Simulation summary

Calculations on Ti₂Nb₂MoNi in P4mm, no. 99 (+3% biaxial strain in the (110) plane, other dimensions held) with EV93 yield a DOS within ~0.2 eV of EF of 1.116 states/eV per atom.
With HSE06, we obtain for NiCu₂ in P3̄m1, no. 164 a DOS within ~0.2 eV of EF of 0.332 states/eV per atom and a Fermi velocity averaged over the Fermi surface of 8.936 10⁵ m/s.
With LDA, we obtain for TiMo₂Cu in P4mm, no. 99 a DOS within ~0.2 eV of EF of 0.916 states/eV per atom and a Fermi velocity averaged over the Fermi surface of 2.503 10⁵ m/s.
With r2SCAN, we obtain for YHf₄Mn₅ in P4/mmm, no. 123 a DOS within ~0.2 eV of EF of 0.970 states/eV per atom, a spin polarization around the Fermi energy of -67.73 % and a maximum site-projected spin moment of 3.163 μ_B.
Calculations on WSnS₄ in Cm, no. 8 with rVV10 yield a DOS within ~0.2 eV of EF of 0.342 states/eV per atom.
Calculations on TiPtTe4 in P2/m with r2SCAN+D3(BJ) yield a DOS within ~0.2 eV of EF of 0.519 states/eV per atom.
Calculations on MgPd3 in Pmmn (at 12 GPa) with LAK yield a DOS within ~0.2 eV of EF of 0.560 states/eV per atom.
With PBEsol, we obtain for NaFeP in P4/nmm, no. 129 (at 3 GPa) a DOS within ~0.2 eV of EF of 0.432 states/eV per atom.
With r2SCAN, we obtain for Ir2Mo2Si3Ge in P4mm a DOS within ~0.2 eV of EF of 0.651 states/eV per atom.
With HISS, we obtain for Pt₅S in C2/m, no. 12 a DOS within ~0.2 eV of EF of 0.566 states/eV per atom.
With PBEsol, we obtain for Hf₂OCl₅ in I4/mmm, no. 139 a DOS within ~0.2 eV of EF of 0.312 states/eV per atom.
Calculations on TaPd2Au in I4/mmm (on the lattice of TaPd2Cu) with LDA yield a DOS within ~0.2 eV of EF of 0.539 states/eV per atom and a Fermi velocity averaged over the Fermi surface of 3.851 10⁵ m/s.
With TASK, we obtain for AgTeS2 in Pmn21 (at 3 GPa) a DOS within ~0.2 eV of EF of 0.189 states/eV per atom.
With r2SCAN, we obtain for MoN (molybdenum mononitride) in Pnma, no. 62 (-2.4% uniaxial strain along [001], other dimensions held) a DOS within ~0.2 eV of EF of 0.367 states/eV per atom, a ΔE vs. the undeformed cell of 10.20 meV per atom and a tension-positive uniaxial stress of -13.48 GPa.
With optB88-vdW, we obtain for Ti₆AlSnC₂ in Fm3̄m, no. 225 a DOS within ~0.2 eV of EF of 0.742 states/eV per atom.
With LDA (VWN), we obtain for TiIr₂ in Cmcm, no. 63 a DOS within ~0.2 eV of EF of 1.002 states/eV per atom.